{"formula": "TlCdAsCl₆", "sg": "#149", "xc": "r²SCAN+rVV10", "formation energy [eV per atom]": -1.09}
{"formula": "C₁₁H₁₃ClF₃N₃O₄S₃", "sg": "#9", "xc": "r²SCAN+rVV10", "formation energy [eV per atom]": -0.43}
{"formula": "Sc₃Al", "sg": "#194", "xc": "r2SCAN", "formation energy [eV per atom]": -0.28}
{"formula": "Pt2NiAl", "sg": "P4/mmm", "xc": "r2SCAN", "formation energy [eV per atom]": -0.71}
{"formula": "Rb₂BaMgCl₆", "sg": "#14", "xc": "r²SCAN+rVV10", "formation energy [eV per atom]": -2.47}
{"formula": "Ti₂TaPd₈", "sg": "#12", "xc": "r2SCAN", "formation energy [eV per atom]": -0.55}
{"formula": "RbLiHfO₃", "sg": "#63", "xc": "r2SCAN", "formation energy [eV per atom]": -2.83}
{"formula": "C21H15FO2S", "sg": "P21", "xc": "r²SCAN+rVV10", "formation energy [eV per atom]": -0.11}